Simulation summary

alpha-Li3N by r2SCAN's bands fitted to HSE06's (with spin-orbit coupling) -> E_g used (HSE06+SOC, < 0 for band overlap) 1.95 eV
WSi2 [Cccm] by r2SCAN's bands fitted to HSE06's (with spin-orbit coupling) -> E_g used (HSE06+SOC, < 0 for band overlap) -0.25 eV